Computed values

| Crystal | Case | Functional | Remark | Result |
|---|---|---|---|---|
| pristine TiN(100) | (1,3-cyclohexadiene)(p-cymene)ruthenium adsorbed on a full inhibitor layer of bis(dimethylamino)dimethylsilane (bound by SiMe2(NMe2)2 → SiC4H12N* + C2H6N*; 1.1 per nm²), 1.78 nm² slab cell, gas phase at 10 Pa | transition-state theory on rev-vdW-DF2//r2SCAN+rVV10 | not checked against measurements; with estimated vibrations | log10 of the equilibrium fractional coverage by the intact molecule, ignoring reactions (250 °C) -9.2 |
| Si(100)-(2×1), with one H on each dimer atom, carrying the product of Si-H* + Ru(C6H6)(chd) → Si-Ru(C6H6)(chd·H)* | H2 adsorbed, A = 1.18 nm² per cell | r2SCAN+rVV10 | - | change in the cell's dipole moment on adsorption (positive if its positive end points outward) -0.01 e Å; zero-point correction to the adsorption energy 0.04 eV; harmonic entropy of adsorption (250 °C, 1 bar) -64 J/(mol K) |
| HfO₂(1̄11) (monoclinic, chlorinated, terminal Cl 2.3/nm², bridging Cl 6.9/nm²) | reaction Cl* + HfCp(NMe2)3 → NMe2* + Hf(C5H5)Cl(NMe2)2 (HfCp(NMe2)3 = (cyclopentadienyl)tris(dimethylamido)hafnium), 1.31 nm² slab cell, gas phase at 10 Pa | transition-state theory on HSE06-D3(BJ)//r2SCAN+rVV10 | r2SCAN+rVV10 missed its lab check on sticking probabilities; includes the strain of a crowded layer | log10 of the net rate per site in s⁻¹, ignoring competing reactions (150 °C) -18.6; log10 of the net rate per site in s⁻¹, ignoring competing reactions (250 °C) -15.9; log10 of the net rate per site in s⁻¹, ignoring competing reactions (350 °C) -14.0; log10 of the net rate per site in s⁻¹, ignoring competing reactions (450 °C) -12.6 |
| pristine Ru(0001) | reaction Ru(tmm)(CO)3 → C7H5O3Ru* + H* (by C-H scission; Ru(tmm)(CO)3 = tricarbonyl(trimethylenemethane)ruthenium) at a full inhibitor layer of butanoic acid (bound by nPrCOOH → C4H7O2* + ½ H2; 6.3 per nm²), 1.57 nm² slab cell, gas phase at 10 Pa | transition-state theory on r2SCAN+rVV10 | not checked against measurements; from a constrained structure, not a true saddle; the inhibitors move aside, over an unknown barrier; with estimated vibrations | log10 of the prefactor of the reaction from the adsorbed state in s⁻¹ (250 °C) 12.5; log10 of the rate constant of the reaction from the adsorbed state in s⁻¹ (250 °C) -55.9 |
| pristine Co(0001) | reaction [C2H3O2]* + CoCp2 → C5H5* + [C2H3O2]Co(C5H5)* (CoCp2 = bis(cyclopentadienyl)cobalt) at a full inhibitor layer of acetic acid (bound by AcOH → C2H3O2* + ½ H2; 6.8 per nm²), less one molecule per cell,, A = 1.47 nm² per cell | r2SCAN+rVV10 | not checked against measurements; an unconfirmed saddle | transition-state energy (relative to the separated reactants) 0.56 eV |
| pristine Cu(111) | reaction HfCl4 → HfCl3* + Cl* at a full inhibitor layer of phenylphosphonic acid (bound by PhPO3H2 → PC6H6O3* + ½ H2; 4.7 per nm²), less one molecule per cell,, A = 1.48 nm² per cell | r2SCAN+rVV10 | not checked against measurements; the inhibitors move aside, over an unknown barrier; the top may be a constrained point on the way into the layer | transition-state energy (relative to the separated reactants) -0.31 eV; shift of the transition-state energy by the inhibitor (inhibited less uninhibited surface, each at its best site) 0.80 eV |
| bare W(110) | reaction HfCp(OMe)3 → C8H13HfO3* + H* (by C-H scission; HfCp(OMe)3 = (cyclopentadienyl)trimethoxohafnium) at a full inhibitor layer of butanethiol (bound by BuSH → C4H9S* + ½ H2; 6.1 per nm²), 1.48 nm² cell, gas at 10 Pa | transition-state theory on r2SCAN+rVV10 | not checked against measurements; from a constrained structure, not a true saddle; the inhibitors move aside, over an unknown barrier; with estimated vibrations | Arrhenius activation energy of the reaction from the adsorbed state (250 °C) 5.41 eV; log10 of the prefactor of the reaction from the adsorbed state in s⁻¹ (250 °C) 7.1; log10 of the rate constant of the reaction from the adsorbed state in s⁻¹ (250 °C) -45.0; log10 of the reaction probability per collision (250 °C) -60.1 |
| bare TiSi₂(001) in the C54 phase | (1-ethyl-1,4-cyclohexadiene)(ethylbenzene)ruthenium adsorbed, A = 1.57 nm² per cell | RPBE//r2SCAN+rVV10 | not checked against measurements; the adsorbed molecule has a nearly broken bond; the slab has a lower form | molecular adsorption energy (negative if bound) -1.37 eV |
| amorphous SiO₂ with 4.1 OH per 100 Å² of surface | reaction O-[C3H9Si]* + GaMe3 → O-GaMe2* + [C3H9Si]Me (GaMe3 = trimethylgallium) at a full inhibitor layer of (dimethylamino)trimethylsilane (bound by SiMe3(NMe2) + H* → SiC3H9* + C2H7N; 2.8 per nm²), 1.45 nm² slab cell, gas phase at 10 Pa | transition-state theory on HSE06-D3(BJ)//r2SCAN+rVV10 | not checked against measurements; one patch of a glass that a learned potential made; the slab has a lower form; with estimated vibrations | log10 of the rate constant of the reaction from the adsorbed state in s⁻¹ (250 °C) -12.7 |
| amorphous Ta2O5 with 4.7 OH per nm², carrying the product of O-H* + Ru(acac)3 → O-Ru(acac)2* + Hacac | H2 adsorbed, 1.27 nm² slab cell, gas phase at 10 Pa | transition-state theory on HSE06-D3(BJ)//r2SCAN+rVV10 | not checked against measurements; a structure isn't fully relaxed; one patch of a glass that a learned potential made; the slab has a lower form | log10 of the equilibrium fractional coverage by the intact molecule, ignoring reactions (250 °C) -4.0 |
| amorphous WO3 with 4.1 OH per nm² (a model of tungsten's native oxide), carrying the product of O-H* + RuCp2 → O-Ru(C5H5)* + CpH | reaction Ru(C5H5)* + H2 → RuH* + CpH, 1.46 nm² slab cell, gas phase at 10 Pa | transition-state theory on HSE06-D3(BJ)//r2SCAN+rVV10 | not checked against measurements; its electronic state is in doubt; one patch of a glass that a learned potential made; the precursor's own reaction is doubtful; with estimated vibrations | Arrhenius activation energy of the reaction from the adsorbed state (250 °C) 1.19 eV; log10 of the rate constant of the reaction from the adsorbed state in s⁻¹ (250 °C) -1.7; log10 of the reverse rate constant in s⁻¹ (250 °C) 4.6; Arrhenius activation energy of desorption of the gaseous product (250 °C) 3.16 eV; log10 of the rate constant of desorption of the gaseous product in s⁻¹ (250 °C) -12.3; log10 of the forward rate per site in s⁻¹, ignoring the reverse reaction (250 °C) -8.5 |
| bare Rh(111) | MoCl5 adsorbed on a full inhibitor layer of aniline (bound by aniline → C6H6N* + ½ H2; 3.0 per nm²), less one molecule per cell,, 0.99 nm² cell | transition-state theory on rev-vdW-DF2//r2SCAN+rVV10 | not checked against measurements; its electronic state is in doubt; r2SCAN+rVV10's magnetism here may be an artefact; with estimated vibrations | Arrhenius activation energy of molecular desorption (400 °C) 2.41 eV; log10 of the rate constant of molecular desorption in s⁻¹ (250 °C) -4.9; log10 of the rate constant of molecular desorption in s⁻¹ (400 °C) 0.3; log10 of the rate constant of molecular desorption in s⁻¹ (550 °C) 3.6 |
| Cu2O(100) with 5.6 bridging OH per nm² (a model of copper's native oxide), carrying the product of O-H* + Ru(acac)2(CO)2 → O-Ru(acac)(CO)2* + Hacac | reaction Ru(acac)(CO)2* + H2 → RuH(CO)2* + Hacac, A = 1.43 nm² per cell | rev-vdW-DF2//r2SCAN+rVV10 | not checked against measurements; a lower path may exist; the precursor's own reaction is doubtful; the reference surface relaxed to a lower form; the surface rearranged as it relaxed | activation barrier (from the adsorbed state) 1.33 eV; transition-state energy (relative to the separated reactants) 0.80 eV |
| clean c-TaN(100), distorted | HfCl4 adsorbed on a full inhibitor layer of (dimethylamino)trimethylsilane (bound by SiMe3(NMe2) → SiC5H14N* + ½ H2; 1.9 per nm²), less one molecule per cell,, A = 1.54 nm² per cell | transition-state theory on optB88-vdW//r2SCAN+rVV10 | not checked against measurements; its electronic state is in doubt; the ideal slab's distortion is peculiar to this cell; with estimated vibrations | Arrhenius activation energy of molecular desorption (250 °C) 2.84 eV; log10 of the rate constant of molecular desorption in s⁻¹ (150 °C) -15.8; log10 of the rate constant of molecular desorption in s⁻¹ (250 °C) -9.4; log10 of the rate constant of molecular desorption in s⁻¹ (350 °C) -5.0 |
| amorphous TiO₂ (4.1 OH per nm²) after chemisorption of Ru(C₆H₆)(chd) as O-Ru(C₆H₆)(chd·H)* at O-H* sites, with no ligand released | H2 adsorbed, A = 1.46 nm² per cell | transition-state theory on HSE06-D3(BJ)//r2SCAN+rVV10 | not checked against measurements; one patch of a glass that a learned potential made | Arrhenius activation energy of molecular desorption (250 °C) 0.03 eV; log10 of the rate constant of molecular desorption in s⁻¹ (150 °C) 12.6; log10 of the rate constant of molecular desorption in s⁻¹ (250 °C) 12.6; log10 of the rate constant of molecular desorption in s⁻¹ (350 °C) 12.7; log10 of the rate constant of molecular desorption in s⁻¹ (450 °C) 12.7 |
| amorphous Al₂O₃ with 7.2 OH per 100 Å² of surface | MoO2Cl2 adsorbed on a full inhibitor layer of pinacolborane (bound by HBpin + H* → BC6H12O2* + H2; 2.7 per nm²), less one molecule per cell,, A = 1.11 nm² per cell | optB88-vdW//r2SCAN+rVV10 | not checked against measurements; includes a rearrangement of the surface; one patch of a glass that a learned potential made; the slab has a lower form | molecular adsorption energy (negative if bound) -1.40 eV |